First-principles data

| formula | symmetry | case | theory | d_min(Fe–N), q = 0 [angstrom] | Fe dopant offset from the lattice site at q = 0 [angstrom] |
|---|---|---|---|---|---|
| wurtzite InN | P63mc | Fe on In's site | HSE06 | 2.00 | 0.01 |